First-principles data

crystal, space group, system, functional, result
AlCMo2 MAX phase, -, -, anisotropic Eliashberg theory in r2SCAN, "anisotropic Eliashberg Tc with the r2SCAN functional (incl. SOC correction, if any) 0.4 K"
scandium ruthenium silicide (Sc3RuSi3), Pnma, -, anisotropic Eliashberg theory in r2SCAN, "anisotropic Eliashberg Tc with the r2SCAN functional (incl. SOC correction, if any) 1.3 K"
lanthanum nickel silicide (LaNi2Si2), P4/nmm, spin-orbit: if heavy, anisotropic Eliashberg theory in r2SCAN, "anisotropic Eliashberg Tc with the r2SCAN functional (incl. SOC correction, if any) 1.6 K"
MoZn7 intermetallic, Fm-3m, -, anisotropic Eliashberg theory in r2SCAN, "anisotropic Eliashberg Tc with the r2SCAN functional (incl. SOC correction, if any) 0.0 K"
rhodium silicide (RhSi2), Fm-3m, -, anisotropic Eliashberg theory in r2SCAN, "anisotropic Eliashberg Tc with the r2SCAN functional (incl. SOC correction, if any) 6.9 K"
TmNiSi2, Cmcm, -, anisotropic Eliashberg theory in r2SCAN, "anisotropic Eliashberg Tc with the r2SCAN functional (incl. SOC correction, if any) 0.3 K"
scandium aluminum nitride (Sc3AlN2), P63/mmc, -, anisotropic Eliashberg theory in r2SCAN, "anisotropic Eliashberg Tc with the r2SCAN functional (incl. SOC correction, if any) 4.3 K"
lead arsenide (Pb3As2), R-3m, -, "Allen and Dynes's formula (on r2SCAN's linear response, with PBEsol's spin-orbit correction)", "anisotropic Eliashberg Tc with the r2SCAN functional (incl. SOC correction, if any) 0.8 K; isotropic Eliashberg Tc 0.8 K; ξ_clean (r²SCAN, incl. spin-orbit coupling correction, if any) 549 nm"
yttrium zirconium nitride (YZr3N4), Cmmm, spin-orbit: if heavy, anisotropic Eliashberg theory in r2SCAN, "anisotropic Eliashberg Tc with the r2SCAN functional (incl. SOC correction, if any) 7.8 K"
CsCl-type GaRu, -, -, anisotropic Eliashberg theory in r2SCAN, "anisotropic Eliashberg Tc with the r2SCAN functional (incl. SOC correction, if any) 1.0 K"
MgAg2In intermetallic, Fm-3m, -, anisotropic Eliashberg theory in r2SCAN, "anisotropic Eliashberg Tc with the r2SCAN functional (incl. SOC correction, if any) 0.0 K"
KNa2 intermetallic, P63/mmc, -, anisotropic Eliashberg theory in r2SCAN, "anisotropic Eliashberg Tc with the r2SCAN functional (incl. SOC correction, if any) 0.0 K"
Sc3Mg2Zr intermetallic, P4/mmm, -, anisotropic Eliashberg theory in r2SCAN, "anisotropic Eliashberg Tc with the r2SCAN functional (incl. SOC correction, if any) 1.2 K"
Ti4Ga5 intermetallic, I4/mmm, -, anisotropic Eliashberg theory in r2SCAN, "anisotropic Eliashberg Tc with the r2SCAN functional (incl. SOC correction, if any) 2.2 K"
zirconium molybdenum boride (ZrMo2B2), P4/mbm, spin-orbit: if heavy, anisotropic Eliashberg theory in r2SCAN, "anisotropic Eliashberg Tc with the r2SCAN functional (incl. SOC correction, if any) 0.1 K"
titanium nitride (Ti6N5), C2/m, -, anisotropic Eliashberg theory in r2SCAN, "anisotropic Eliashberg Tc with the r2SCAN functional (incl. SOC correction, if any) 3.5 K"
CsCl-type ruthenium monosilicide, Pm-3m, -, anisotropic Eliashberg theory in r2SCAN, "anisotropic Eliashberg Tc with the r2SCAN functional (incl. SOC correction, if any) 0.0 K"
RuB2, Pmmn, -, anisotropic Eliashberg theory in r2SCAN, "anisotropic Eliashberg Tc with the r2SCAN functional (incl. SOC correction, if any) 1.3 K"
Pd2In3 intermetallic, P-3m1, -, anisotropic Eliashberg theory in r2SCAN, "anisotropic Eliashberg Tc with the r2SCAN functional (incl. SOC correction, if any) 0.0 K"
AlCTi2 MAX phase, -, -, anisotropic Eliashberg theory in r2SCAN, "anisotropic Eliashberg Tc with the r2SCAN functional (incl. SOC correction, if any) 0.0 K"
Ti2GeC MAX phase, P63/mmc, -, anisotropic Eliashberg theory in r2SCAN, "anisotropic Eliashberg Tc with the r2SCAN functional (incl. SOC correction, if any) 0.5 K"
YZr3Al8 intermetallic, P3m1, spin-orbit: if heavy, anisotropic Eliashberg theory in r2SCAN, "anisotropic Eliashberg Tc with the r2SCAN functional (incl. SOC correction, if any) 0.0 K"
zirconium germanide (Zr2Ge), I4/mcm, -, anisotropic Eliashberg theory in r2SCAN, "anisotropic Eliashberg Tc with the r2SCAN functional (incl. SOC correction, if any) 0.0 K"
BaPdIn6 intermetallic, P4/mmm, -, anisotropic Eliashberg theory in r2SCAN, "anisotropic Eliashberg Tc with the r2SCAN functional (incl. SOC correction, if any) 0.1 K"